DFT results

We ran PET-MAD-S 1.6 (machine-learned potential) on a neutral W vacancy (site 1 of 5) in W5AlN6 (P3m1) (48-atom cell, from the pure elements) and found that its formation energy E_f is 1.1 eV. We ran PET-OMAD-S (machine-learned potential) on a neutral H interstitial in Hg3Zn3S4Se2 (Pmm2) (24-atom cell, from the pure elements) and found that its formation energy E_f is 0.9 eV. We ran rev-vdW-DF2 on a neutral vacant titanium site (site 3 of 3) in ZrTi3C2S2 (P3m1) (32-atom cell, from the pure elements) (remark: doubtful: it includes the strain energy of another functional's geometry) and found that its formation energy E_f is 5.0 eV. When a neutral Sr-on-Ca antisite in SrCaMgPAs (Cmc21) (60-atom cell, from the pure elements) is calculated with r2SCAN meta-GGA, the formation energy E_f is 0.2 eV. We ran r2SCAN+rVV10 on a neutral vacant hafnium site (14-fold site) in Hf6FeGe2 (hafnium iron germanide) (P31m) (27-atom cell, from the pure elements) and found that its formation energy E_f is 2.8 eV. We ran PET-MAD-S 1.6 (machine-learned potential) on a neutral Mg vacancy in SrMg2Ag9 (R-3m) (48-atom cell, from the pure elements) and found that its formation energy E_f is 1.5 eV. We ran MACE-MPA-0 (machine-learned potential) on a neutral indium antisite on the tellurium site in rock-salt InTe (32-atom cell, In-rich) and found that its formation energy E_f is 0.0 eV. When neutral oxygen at an interstitial site in intermetallic ScPd5In4 (P4/mmm) (40-atom cell, from the pure elements) is calculated with WC (remark: doubtful: it includes the strain energy of another functional's geometry), the formation energy E_f is -3.6 eV. When a neutral vacant germanium site in YRu2GeP (I4mm) (25-atom cell, from the pure elements) is calculated with DFT (PBEsol), the formation energy E_f is 3.9 eV. When neutral copper at an interstitial site in monoclinic BaCO3 (40-atom cell, from the pure elements) is calculated with MACE-MPA-0 (machine-learned potential), the formation energy E_f is 3.0 eV. When a neutral P vacancy (4-fold site) in CaP4 (P21/c) (30-atom cell, Ca-rich) is calculated with PET-OMat-S (machine-learned potential), the formation energy E_f is 0.7 eV. When a neutral gold antisite on the zinc site (8-fold site) in intermetallic La2Au3Zn6 (P31m) (33-atom cell, from the pure elements) is calculated with PET-OMat-S (machine-learned potential), the formation energy E_f is -0.4 eV. When a neutral phosphorus antisite on the indium site (site 4 of 6) in In3PSb2 (P3m1) (36-atom cell, from the pure elements) is calculated with MS0 (remark: doubtful: it includes the strain energy of another functional's geometry), the formation energy E_f is 2.6 eV. We ran PET-OMat-S (machine-learned potential) on a neutral vacant titanium site (13-fold site) in Ti6PdSb2 (titanium palladium antimonide) (P31m) (27-atom cell, from the pure elements) and found that its formation energy E_f is 1.9 eV. When a neutral H vacancy (site 2 of 5) in InNH5OF4 (P-1) (24-atom cell, from the pure elements) is calculated with DFT-LDA, the formation energy E_f is 4.1 eV. We ran HSE06 hybrid DFT on neutral hydrogen at an interstitial site in Cd2ZnSSe2 (P3m1) (36-atom cell, from the pure elements) (remark: doubtful: it includes the strain energy of another functional's geometry) and found that its formation energy E_f is 2.5 eV. When a neutral vacant tin site in intermetallic Ba5Sn2Bi (I4/mcm) (32-atom cell, from the pure elements) is calculated with r2SCAN meta-GGA, the formation energy E_f is 2.6 eV. We ran HSE06 hybrid DFT on a neutral arsenic interstitial in Ga4Al4P5As3 (Pmm2) (32-atom cell, from the pure elements) (remark: doubtful: it includes the strain energy of another functional's geometry) and found that its formation energy E_f is 3.6 eV. We ran DFT (PBEsol) on a neutral O interstitial in SrMnP (P4/nmm) (24-atom cell, from the pure elements) and found that its formation energy E_f is -4.4 eV. We ran HSE06 hybrid DFT on a neutral As vacancy (site 3 of 3) in InGa4As5 (I-4m2) (30-atom cell, from the pure elements) (remark: doubtful: it includes the strain energy of another functional's geometry) and found that its formation energy E_f is 3.9 eV. We ran r2SCAN meta-GGA on a neutral O interstitial in Ta2O5 (Cmmm) (28-atom cell, Ta-rich) (remark: doubtful: it includes the strain energy of another functional's geometry) and found that its formation energy E_f is 5.0 eV. When neutral hydrogen at an interstitial site in alpha-UO3 (P-3m1) (36-atom cell, O-rich) is calculated with r2SCAN meta-GGA (remark: doubtful: it includes the strain energy of another functional's geometry), the formation energy E_f is -0.4 eV. When a neutral vacant copper site in intermetallic AuCuIn4 (P4/mmm) (24-atom cell, from the pure elements) is calculated with vdW-DF2 (remark: doubtful: it includes the strain energy of another functional's geometry), the formation energy E_f is -0.2 eV. When a neutral Hg vacancy (site 1 of 3) in MgHg3ZnTe5 (Cm) (30-atom cell, from the pure elements) is calculated with HSE06 hybrid DFT (remark: doubtful: it includes the strain energy of another functional's geometry), the formation energy E_f is 2.3 eV. We ran HSE06 hybrid DFT on a neutral aluminum antisite on the indium site (site 4 of 4) in ScIn4AlN6 (scandium indium aluminum nitride) (C2) (36-atom cell, from the pure elements) (remark: doubtful: it includes the strain energy of another functional's geometry) and found that its formation energy E_f is -2.7 eV. We ran DFT (PBEsol) on a neutral Ce interstitial in ceria (CeO2) (Fm-3m) (24-atom cell, O-rich) and found that its formation energy E_f is 13.1 eV. When a neutral thallium antisite on the silver site in Na2AgTlF6 (sodium silver thallium fluoride) (R3) (40-atom cell, from the pure elements) is calculated with DFT (PBEsol), the formation energy E_f is -1.6 eV. We ran r2SCAN meta-GGA on a neutral vacant titanium site (13-fold site) in Ti6VSb2 (titanium vanadium antimonide) (P-62m) (27-atom cell, from the pure elements) and found that its formation energy E_f is 2.2 eV. We ran r2SCAN meta-GGA on a neutral Mn vacancy in Mn2ZnO6 (P-31m) (27-atom cell, from the pure elements) (remark: doubtful) and found that its formation energy E_f is 9.9 eV. We ran DFT (PBEsol) on a neutral vacant oxygen site (site 2 of 2) in double perovskite Pb2CoTeO6 (C2/m) (30-atom cell, from the pure elements) and found that its formation energy E_f is 2.0 eV. We ran r2SCAN+SOC on a neutral vacant copper site in intermetallic PtPd4Cu4 (I4/mmm) (27-atom cell, from the pure elements) (remark: doubtful: it includes the strain energy of another functional's geometry) and found that its formation energy E_f is 1.5 eV. We ran BEEF-vdW on neutral argon at an interstitial site in Nb4AlGeC2 (P-6m2) (32-atom cell, from the pure elements) (remark: doubtful: it includes the strain energy of another functional's geometry) and found that its formation energy E_f is 7.9 eV.